r2SCAN+rVV10 run on CsPuP2S7 (space group P21/c, no. 14) finished: net spin moment = 0.45 μ_B/atom
r2SCAN+U run on Li5NiCl8 (space group Cmmm, no. 65) finished: net spin moment = 0.07 μ_B/atom
r2SCAN+rVV10 run on K2PdVS4 (space group Fddd, no. 70) finished: net spin moment = 0.00 μ_B/atom
r2SCAN+U run on Bi3MnO7 (space group Pm) finished: net spin moment = 0.00 μ_B/atom
r2SCAN+U run on Ni2MnRhO6 (space group R3, no. 146) finished: net spin moment = 0.60 μ_B/atom
r2SCAN run on Mn2MoGe (space group I4/mmm, no. 139) finished: net spin moment = 0.00 μ_B/atom
r2SCAN+U run on Ni15O16 (space group R-3m, no. 166) finished: net spin moment = 0.00 μ_B/atom
r2SCAN run on Co7B3 (space group P63mc, no. 186) finished: net spin moment = 0.96 μ_B/atom
r2SCAN+U run on Sr8CoFe7O24 (space group Pm-3m, no. 221) finished: net spin moment = 0.78 μ_B/atom
r2SCAN+rVV10 run on Rb2CePuSe4 (space group P2/m) finished: net spin moment = 0.75 μ_B/atom
r2SCAN+U+rVV10 run on BiFe2I8 (space group Cm, no. 8) finished: net spin moment = 0.00 μ_B/atom
r2SCAN+U run on Ba2Co2PaO6 (space group R-3m, no. 166) finished: net spin moment = 0.00 μ_B/atom
r2SCAN run on Y12MgCo6 (space group Im-3, no. 204) finished: net spin moment = 0.00 μ_B/atom
r2SCAN run on MnAl2SeS3 (space group P1, no. 1) finished: net spin moment = 0.00 μ_B/atom
r2SCAN run on Ni4Pd15Au (space group P4/mmm, no. 123) finished: net spin moment = 0.45 μ_B/atom
r2SCAN run on Na6IrO6(O2) (space group P-1, no. 2) finished: net spin moment = 0.07 μ_B/atom
r2SCAN+U run on Ta3Mo(PO4)6 (space group R3, no. 146) finished: net spin moment = 0.09 μ_B/atom
r2SCAN run on copper titanate (CuTiO3) (space group P-1, no. 2) finished: net spin moment = 0.00 μ_B/atom
r2SCAN run on Y2NiPd3Ga4 (space group P-4m2, no. 115) finished: net spin moment = 0.00 μ_B/atom
r2SCAN run on VCo2Ni2 (space group C2/m) finished: net spin moment = 0.71 μ_B/atom
r2SCAN run on ZrCo5Si3 (space group P63/m, no. 176) finished: net spin moment = 0.19 μ_B/atom
r2SCAN run on CrPd5Te (space group P4/mmm, no. 123) finished: net spin moment = 0.00 μ_B/atom
r2SCAN run on FeIr (space group I41/amd, no. 141) finished: net spin moment = 0.00 μ_B/atom
r2SCAN+rVV10 run on FeSn3Te (space group Pm-3m, no. 221) finished: net spin moment = 0.00 μ_B/atom